DFT results

When NbV2Ir5 (Amm2, no. 38) is calculated with PET-OMat-S (machine-learned potential), the polycrystalline transverse sound velocity is 2.820 km s⁻¹ and the θD from elastic constants is 383.3 K. When Ba6Pd2Zn (P-31m, no. 162) is calculated with HISS, the calculated band-gap energy is 0.00 eV. We ran GGA-PBEsol on Nb_Fe in CuAl2-type iron distannide (1 in 8) (remark: not the ground state) and found that its density of states within about 0.4 eV of the Fermi energy is 0.650 states/eV per atom, its spin polarisation of the electronic states near the Fermi level is -26.85 %, its net spin magnetic moment per cell is 9.49 μ_B and its largest atomic spin magnetic moment is 1.777 μ_B. When FePd3Cu (Cmcm, no. 63) is calculated with r²SCAN+rVV10, the magnetic moment per atom is 0.83 μ_B/atom. We ran GGA-PBEsol on the (110) surface of Ba4SbBr5 (C2/m) (19.0 Å film) and found that its EA is 2.54 eV. We ran r2SCAN meta-GGA on Y3Au2Ge4 (C2/m, no. 12) and found that its minimum interatomic distance is 2.451 angstrom. When neutral Ga_Sc in ScGaAlN3 (Cmc2_1, no. 36) (24-atom cell) is calculated with r2SCAN meta-GGA, the average outward movement of the atoms coordinating the defect site is -0.084 angstrom and the maximum host-atom displacement is 0.174 angstrom. When PbSi3 (P-4m2, no. 115) is calculated with optB88-vdW, the density of states within about 0.4 eV of the Fermi energy is 0.060 states/eV per atom. When the (10-11) face of Co5Ge3 (P6_3/mcm, no. 193) (3.7 Å film) is calculated with PET-OMat-S (machine-learned potential), the E_surf is 1.25 J/m². When the (11-20) surface of MgRh3In2 (P-3m1) (8.9 Å film) is calculated with HSE06 hybrid DFT (remark: doubtful: it includes the strain energy of another functional's geometry), the E_surf is 1.64 J/m². When neutral V_Ni in Sr2NiGe2 (C2/m, no. 12) (30-atom cell) is calculated with HISS, the density of states within about 0.4 eV of the Fermi energy is 0.419 states/eV per atom. When neutral V_Mg (next to 4 S) in ordered Mg0.5Cd0.5S0.75Se0.25 (Cm, no. 8) (32-atom cell) is calculated with DFT-LDA (remark: doubtful: the moment doesn't fit the electron count, so bands are partly filled on this k-mesh), the net spin magnetic moment per cell is 1.751 μ_B and the largest atomic spin magnetic moment is 0.454 μ_B.